Simulation summary

## W Σ5(310) GB + H_i (site 1) + H_i (site 3)
PET-MAD (a learned potential) results
segregation energy per defect: -1.07 eV
excess volume: 0.479 Å

## insertion reaction of BCl with the H3Si–SiH2OH σ bond
OrbMol (a learned potential, on PBE0 structures) results
reaction energy: -222.19 kJ/mol
singlet-triplet gap of the attacker: 203.64 kJ/mol

## P for Si in plane 3 (site 1, with 4 Si as neighbours) at a contact of amorphous Ti0.50Si0.50 on Si, wide sample 1
DFT-r2SCAN results
volume added by the dopant: -5.55 Å³
energy left once the dopant is taken out: 0.025 eV
volume change left once the dopant is taken out, in size: 2.4 Å³

## C hop NH (O site) → Si⁴⁺ → O at SiO2/Si(001) (model A, around site 8, Si-O-Si = 134° and 125°)
PET-MAD (a learned potential) results
energy change in the hop: 0.716 eV
migration barrier: 2.66 eV

## Sb_Si at the a-Ni0.50Si0.50/Si contact (plane 3, site 1, 4 Si neighbours, sample 1)
HSE06 (our DFT code, unrelaxed) results
segregation energy from the bulk: -0.543 eV
shift of the electron barrier: -0.731 eV

## In for Si in plane 3 (site 1, with 4 Si as neighbours) at a contact of amorphous Ti0.50Si0.50 on Si, sample 3
DFT-r2SCAN results
volume added by the dopant: 9.13 Å³
energy left once the dopant is taken out: 0.00073 eV
volume change left once the dopant is taken out, in size: 0.021 Å³

## substitutional B on Si site 4 (1 Ti and 4 Si neighbors) in layer 2 of the a-Ti0.50Si0.50/Si interface (sample 7)
a tunnelling model on r2SCAN (VASP, relaxed) results
log10 of the contact resistivity in Ω cm²: -9.08

## (20-21) Ru GB with C solute in interstitial void 1
DFT-r2SCAN results
excess volume: 0.301 Å
specific resistance: 0.5619 fΩ m²

## W Σ3(112) GB with Si substituting for W at the tight site in a 2× supercell
r2SCAN (VASP, on a learned potential's structure, mesh ang: 45) results
segregation energy per defect: -0.405 eV
boundary energy: 0.613 J/m²

## Si hop via Si0–Si2+–O at the (111) Si/SiO2 interface (model A, entry 28, d_Si–Si = 2.46 Å, θ_Si–O–Si = 136°)
PET-MAD (a learned potential) results
formation energy relative to the atom in crystalline Si: 2.28 eV
energy change in the hop: 0.756 eV

## S-doped Mo Σ13(320) GB (substitutional, open site + tight site)
LDA (SIESTA, on a learned potential's structure, single-ζ) results
specific resistance: 0.9405 fΩ m²

## Sn for Si in plane 4 (site 1, with 4 Si as neighbours) at a contact of amorphous Mo0.33Si0.67 on Si, sample 2
r2SCAN (VASP, relaxed) results
segregation energy from the bulk: -0.0577 eV
shift of the electron barrier: -0.137 eV
volume added by the dopant: 9.37 Å³

## a Σ19(116) grain boundary in W with B in hole 1 and B in hole 2
r2SCAN (our DFT code, relaxing) results
segregation energy per defect: -3.44 eV
boundary energy: -0.8 J/m²
excess volume: 0.486 Å
specific resistance: 1.648 fΩ m²

## Cu Σ5(310) GB + C_i (site 1) + C_i (site 2)
PET-MAD (a learned potential) results
segregation energy per defect: -0.44 eV
boundary energy: 0.248 J/m²
excess volume: 0.611 Å

## thallium transfer across the O–Si(IV)–O unit at the Si(001)/SiO2 boundary (model A, site 20, 144° and 132° Si–O–Si linkages)
PET-MAD (a learned potential) results
energy change in the hop: -6.19 eV
migration barrier: 2.12 eV

## As substituting for Si on the film side of the interface between Si and amorphous Ti0.50Si0.50 (sample 11, site 10, coordinated by 5 Ti and 2 Si)
PET-MAD (a learned potential, unrelaxed) results
segregation energy from the bulk: -0.246 eV

## oxygen adsorbed on a single atomic layer of aluminum on titanium (0001) subjected to -1.4% strain
r2SCAN (VASP) results
O adsorption energy at 1/4 ML: -4.75 eV
O adsorption energy from 1/4 to 1/2 ML: -4.98 eV
O adsorption energy from 1/2 to 1 ML: -5.70 eV
change in work function at 1/4 ML: -0.18 eV
upright O vibration at 1/4 ML: 326 cm⁻¹

## Σ13(320) grain boundary in Cu with O for its roomy atom and S for its tight atom, in a 2-fold cell
PET-MAD (a learned potential) results
segregation energy per defect: 0.0154 eV
excess volume: 0.883 Å

## insertion reaction of SiH(OH) with the H3Si–SH σ bond
OrbMol (a learned potential, on PBE0 structures) results
binding energy of the complex: 24.87 kJ/mol
insertion barrier: 15.84 kJ/mol
reaction energy: -176.87 kJ/mol

## Σ3(112) GB in Mo with one vacancy at the large-volume site and one at the small-volume site, in a 4× supercell
r2SCAN (CP2K, on a learned potential's structure) results
specific resistance: 0.8681 fΩ m²

## Al diffusing via O-Si⁴⁺-O in a-SiO2 (model C, site 60, Si-O-Si bond angles of 131° and 129°)
PET-MAD (a learned potential) results
energy change in the hop: -1.21 eV
migration barrier: 1.53 eV

## Σ = 11 (332) boundary in copper containing a monovacancy at its most spacious host site
PET-MAD (a learned potential, grain ang: 20, relaxed ang: 15) results
segregation energy per defect: -0.0573 eV
boundary energy: 1.36 J/m²
excess volume: 0.582 Å

## (11-22) Ru GB with S solute in interstitial void 2
r2SCAN (our DFT code, relaxing) results
segregation energy per defect: 0.0778 eV
boundary energy: 0.844 J/m²
excess volume: 0.867 Å

## oxygen on a monolayer of Mo on Ru on Os(0001)
PET-MAD (a learned potential) results
O adsorption energy at 1/4 ML: -5.44 eV
O adsorption energy from 1/4 to 1/2 ML: -4.97 eV
O adsorption energy from 1/2 to 1 ML: -4.64 eV
upright O vibration at 1/4 ML: 525 cm⁻¹